DFT results

Q: What does PBEsol+D3 give for potassium lanthanum sulfide in R3̄m (under uniaxial strain of +1.5% in the [11̄00] direction)?
A: The total energy per atom referenced to zero strain is 1.370 meV per atom and the σ (uniaxial, tension positive) is 1.032 GPa.

Q: What does r2SCAN meta-GGA give for InAlN2 in P3m1 (-0.75% uniaxial strain along [0001])?
A: The a-axis lattice constant is 3.323 Å, the cell parameter along the c axis is 10.79 Å, the density ρ is 5.465 g/cm^3, the mean nearest-neighbour (NN) spacing is 1.966 Å, the minimum first-shell coordination distance d_min of In is 2.090 Å and the maximum distance from In to its first-shell neighbors is 2.188 Å.

Q: What does r2SCAN meta-GGA give for KO₂Tl in P3̄m1?
A: The hole effective mass (harmonic mean over directions) is 1.177 mₑ.

Q: What does rVV10 give for Pt₃SSe₂Te₃ in P3m1 (under uniaxial strain of +2% in the [11̄00] direction) (remark: without LO-TO splitting)?
A: The maximum zone-center phonon frequency (no LO-TO splitting) is 252 1/cm.